Computed values

Q: What does HSE06 give for TiRh3 (Pm-3m) (+3% uniaxial strain along [001])?
A: The electronic density of states near the Fermi level (within about 0.2 eV) is 0.610 states/eV per atom, the ⟨vF⟩ is 5.499 10⁵ m/s, the strain energy is 11.26 meV atom⁻¹ and the applied uniaxial stress (σ > 0 for tension) is 8.895 GPa.

Q: What does r2SCAN give for Hg3STe2 (Imm2)?
A: The enthalpy of formation is -0.19 eV/atom.

Q: What does PBEsol give for RbScIn2I6 (R3) (on the lattice of RbYIn2I6)?
A: The static dielectric constant is 12.4.

Task: estimate the SG4 result for Al₂CaSrSi₂O₈F₂ (C2).
Answer: relative permittivity εr (electronic contribution, averaged over directions) 2.954 and n_avg (long-wavelength limit, mean over directions) 1.719

Task: estimate the LDA result for PtAl₃Mo₄ (Fmm2).
Answer: electronic density of states near the Fermi level (within about 0.2 eV) 0.578 states/eV per atom

Q: What does HSE06 give for KCsS (P4₂/mmc)?
A: The computed E_gap is 2.63 eV.

Task: estimate the HSE06 result for AlGaS₃ (Cc) (+1.5% strain along [001], no Poisson relaxation).
Answer: computed minimum direct band gap 3.301 eV

Q: What does r2SCAN give for AlIn₃N₃As (P3m1)?
A: The electronic density of states near the Fermi level (within about 0.2 eV) is 0.067 states/eV per atom.

Q: What does PBEsol give for In2GaAsSb2 (P-4m2) (at 4 GPa)?
A: The mean atomic volume is 28.4 Å³/atom.

Q: What does r²SCAN+SOC give for Nb₃TiB₄ (Cm)?
A: The electronic density of states near the Fermi level (within about 0.2 eV) is 0.268 states/eV per atom.

Q: What does BLYP give for NiAuCu2 (R3m)?
A: The computed E_gap is 0.00 eV.

Q: What does RPA@r²SCAN give for Mg4TaNbN6 (Cm)?
A: The enthalpy of formation is -1.11 eV/atom.

Task: estimate the PBEsol result for Mg2Cd2HgTe5 (R3m).
Answer: bulk elastic modulus 39 GPa

Q: What does rSCAN give for AgI3 (R-3m)?
A: The enthalpy of formation is -0.30 eV/atom.

Task: estimate the r2SCAN result for cubic InN.
Answer: unit-cell edge length a 5.004 Å, crystal density 6.828 g/cm^3, average nearest-neighbor distance ⟨dNN⟩ 2.167 Å and average distance from In to its 4 nearest neighbors 2.167 Å
Experiment gives it a = 4.98 Å (cubic, 300 K) and a density of 6.97 g/cm³ (cubic, X-ray).

Task: estimate the PBEsol result for LuAcNa₂S₄ (P2/m).
Answer: static dielectric constant 15.8

Task: estimate the PBEsol result for ordered WSi₀.₅Ge₀.₅ (P2/m).
Answer: crystal density 13.11 g/cm^3, average nearest-neighbor distance ⟨dNN⟩ 2.557 Å, unit-cell edge length a 2.802 Å, lattice parameter b 4.004 Å, unit cell dimension c 5.356 Å and β (conventional cell) 99.05 deg

Q: What does r2SCAN give for Ga₂Sr₃As₄ (C2/m) (in the Sr₃In₂As₄ lattice) (remark: doubtful: so small a gap may close between the k-points)?
A: The computed E_gap is 0.05 eV.

Task: estimate the SCAN+rVV10 result for ordered AlSe₀.₅S₀.₅ (P2/m).
Answer: average electron effective mass 0.45 m₀

Q: What does r²SCAN+rVV10+SOC give for Li7TaO6 (R3) (+1.2% biaxial strain in the (0001) plane)?
A: The computed E_gap is 4.91 eV.

Task: estimate the HSE06 result for Pt5In (P-62m).
Answer: lowest optical phonon frequency at Γ (imaginary shown as negative) 47.09 cm^-1

Task: estimate the rVV10+U result for CaLa2Zn (P4/mmm).
Answer: electronic density of states near the Fermi level (within about 0.4 eV) 1.319 states/eV per atom

Q: What does SevenNet-l3i5 (machine-learned potential) give for Ti2GaN (R3m)?
A: The lowest optical phonon frequency at Γ (imaginary shown as negative) is 104.2 cm^-1.

Task: estimate the PBEsol result for Pt5Pb (Cmmm).
Answer: bulk elastic modulus 225 GPa

Q: What does rSCAN give for Sn₂P₂Te₅ (P-3m1) (remark: doubtful: the gap is so narrow that the bands may be crossed or inverted)?
A: The computed minimum direct band gap is 0.104 eV.

Q: What does PET-OMAD-S (machine-learned potential) give for rock-salt SrO (Fm-3m) (+2.4% shear strain between [001] and [110])?
A: The lowest optical phonon frequency at Γ (imaginary shown as negative) is 194.6 cm^-1.

Task: estimate the rev-vdW-DF2 result for In₂HgSrGe (I4mm) (remark: without LO-TO splitting).
Answer: highest Γ-point phonon frequency 173 cm^-1

Q: What does r2SCAN give for Hf2ZrGa3 (Cmmm) (+2.25% biaxial strain in the (001) plane, other dimensions held) (remark: without LO-TO splitting)?
A: The highest Γ-point phonon frequency is 206 cm^-1.

Task: estimate the HSE06 result for ZnCd₄SeTe₄ (I-4m2).
Answer: unit-cell edge length a 4.517 Å, unit cell dimension c 32.05 Å, crystal density 5.607 g/cm^3 and average nearest-neighbor distance ⟨dNN⟩ 2.744 Å

Q: What does WC give for TaMoRuPt (Pmmm)?
A: The mean atomic volume is 15.2 Å³/atom.

Task: estimate the PBEsol+DMFT result for Al₂TlMn (I4/mmm) (remark: not the ground state).
Answer: computed E_gap 0.00 eV

Q: What does HSE06 give for Li3H3P2 (Pm)?
A: The computed E_gap is 2.72 eV.